DFT results

formula	space group	method	density [g/cm³]	cohesive energy [eV/atom]	states at Fermi level [per eV per atom]
WTcIr₂	#25	DFT (r2SCAN)	19.11	7.47	0.455